{"compound": "orthorhombic AlGa3P2Sb2", "space_group": "Amm2", "method": "PET-MAD-S 1.6 (machine-learned potential)", "heat of formation [eV/atom]": -0.33}
{"compound": "Hg3ZnS2Se2", "space_group": "I4/mmm", "method": "PET-MAD-S 1.6 (machine-learned potential)", "heat of formation [eV/atom]": -0.22}
{"compound": "tetragonal AgBaIn2Rh", "space_group": "I4mm", "method": "SevenNet-0 (machine-learned potential)", "remark": "doubtful: it relaxed to a cell whose proportions differ from the given one's by over 8%", "heat of formation [eV/atom]": -0.37}
{"compound": "monoclinic GaPS2Te2", "space_group": "C2", "method": "DFT-LDA", "remark": "doubtful: it includes the strain energy of another functional's geometry", "heat of formation [eV/atom]": -0.17}
{"compound": "tetragonal Co4Nb2Si7Ta2", "space_group": "I4/mmm", "method": "GGA-PBE", "heat of formation [eV/atom]": -0.66}
{"compound": "monoclinic HfS2Se2Ti", "space_group": "C2", "method": "GGA-PBEsol", "heat of formation [eV/atom]": -0.99}
{"compound": "TiSiCSn", "space_group": "Pmm2", "method": "r2SCAN meta-GGA", "remark": "doubtful: it includes the strain energy of another functional's geometry", "heat of formation [eV/atom]": 0.38}
{"compound": "LaTi2SbO6", "space_group": "Cm", "method": "r2SCAN meta-GGA", "remark": "doubtful: it includes the strain energy of another functional's geometry", "heat of formation [eV/atom]": -2.86}
{"compound": "orthorhombic Re3V", "space_group": "Cmmm", "method": "SCAN", "remark": "doubtful: it includes the strain energy of another functional's geometry", "heat of formation [eV/atom]": -0.08}
{"compound": "trigonal Cl2Mn", "space_group": "P-3m1", "method": "DFT-LDA", "remark": "not the ground state", "heat of formation [eV/atom]": -1.17, "experimental value": "Cl2Mn (CdCl2 type, R-3m): formation enthalpy = -115.2 kcal/mol (298 K)"}
{"compound": "Ga4Al3N4As3", "space_group": "Cm", "method": "GGA-PBEsol", "heat of formation [eV/atom]": -0.48}
{"compound": "GeSn2", "space_group": "I-4m2", "method": "GGA-PBEsol", "heat of formation [eV/atom]": 0.03}
{"compound": "orthorhombic GeO6Sr2Zr", "space_group": "Pmm2", "method": "DFT-LDA", "remark": "doubtful: it includes the strain energy of another functional's geometry", "heat of formation [eV/atom]": -3.14}
{"compound": "monoclinic O4TiV", "space_group": "P2_1/c", "method": "PBE+U", "heat of formation [eV/atom]": -2.94}
{"compound": "Cd6P3As", "space_group": "R-3m", "method": "PET-OMAD-S (machine-learned potential)", "heat of formation [eV/atom]": 0.14}
{"compound": "GeZn4O5", "space_group": "R3m", "method": "SevenNet-0 (machine-learned potential)", "heat of formation [eV/atom]": -1.31}